{"compound": "YBi3O2S4", "space_group": "Cm", "method": "DFT-r2SCAN", "remark": "doubtful", "average electron effective mass [m_0]": 0.26}
{"compound": "ErPdSn", "space_group": "P-62m", "method": "DFT-PBEsol", "calculated energy gap [eV]": 0.00}
{"compound": "RuCu3", "space_group": "Cmmm", "method": "DFT-PBEsol", "longitudinal wave speed cL in a polycrystal [km/s]": 5.568, "speed of sound (shear waves, polycrystal) [km/s]": 2.824, "elastic-constant Debye temperature TD [K]": 411.5}
{"compound": "IrSnTe", "space_group": "P21/c", "method": "DFT-HSE06", "calculated minimum direct band gap [eV]": 0.915, "hole effective mass mh* harmonically averaged over directions [m_0]": 0.239}
{"compound": "BeZnTe2", "space_group": "Pmn21", "system": "uniaxial strain ∥ [001]: +1.2%", "method": "DFT-r2SCAN", "lattice parameter a [Å]": 4.139, "cell length b [Å]": 8.307, "unit-cell parameter c [Å]": 5.953, "density [g cm⁻³]": 5.348, "mean nearest-neighbor separation [Å]": 2.497, "minimum first-shell distance around Be [Å]": 2.449}
{"compound": "MgCu2SnS4", "space_group": "P-42m", "method": "DFT (LDA)", "formation energy [eV per atom]": -0.71}
{"compound": "ordered MgS0.5Te0.5", "space_group": "P3m1", "method": "DFT-PBEsol", "frequency of the lowest Γ-point optical mode (negative values denote imaginary frequencies) [cm-1]": 59.96}
{"compound": "Lu2CuAl3", "space_group": "P3m1", "system": "constrained to the Y2CuAl3 lattice", "method": "SG4", "DOS near EF (about ±0.2 eV) [states/eV per atom]": 0.417}